| crystal | space group | system | functional | remark | result |
|---|---|---|---|---|---|
| LaBi$_3$Fe$_4$O$_{12}$ (lanthanum bismuth iron oxide) | Pm | V$_{\mathrm{Bi}}^{×}$ (site 2 of 3), 40 atoms per supercell | PBEsol+DMFT | - | largest paramagnetic-state d-shell local moment at long times 4.426 μB; largest instantaneous d-electron local moment 4.492 μB |
| Ta2WVS8 | Pmm2, no. 25 | tellurium substituting for sulfur (Te_S) (next to 1 Ta and 2 V), 1/16 substitution | PBEsol+DMFT | - | largest paramagnetic-state d-shell local moment at long times 0.874 μB; largest instantaneous d-electron local moment 1.964 μB |
| VMoPt$_{14}$ intermetallic | P4/mmm | - | PBEsol+DMFT | - | largest paramagnetic-state d-shell local moment at long times 0.773 μB; largest instantaneous d-electron local moment 2.021 μB |
| MnPt$_2$Al intermetallic | P4/mmm | (110)-oriented surface, 12.1 Å thick film | PBEsol+DMFT | not the ground state | largest paramagnetic-state d-shell local moment at long times 4.198 μB; largest instantaneous d-electron local moment 4.263 μB |
| Ti$_5$Rh$_3$ intermetallic | Im$\bar{3}$m | Rh$_{\mathrm{Ti}}^{×}$ (next to 8 Ti), 32 atoms per supercell | PBEsol+DMFT | - | largest paramagnetic-state d-shell local moment at long times 0.386 μB; largest instantaneous d-electron local moment 1.717 μB |
| HfVBi intermetallic | I4/mmm | - | PBEsol+DMFT | - | largest paramagnetic-state d-shell local moment at long times 0.844 μB; largest instantaneous d-electron local moment 1.962 μB; quasiparticle mass enhancement 1/Z 1.996 |
| gamma′-TaCo$_3$ | - | (311)-oriented surface, 4.3 Å thick film | PBEsol+DMFT | - | largest paramagnetic-state d-shell local moment at long times 0.666 μB; largest instantaneous d-electron local moment 1.557 μB; quasiparticle mass enhancement 1/Z 1.760 |
| HfMn8Al3 | P3m1 | - | PBEsol+DMFT | - | largest paramagnetic-state d-shell local moment at long times 1.345 μB; largest instantaneous d-electron local moment 2.424 μB |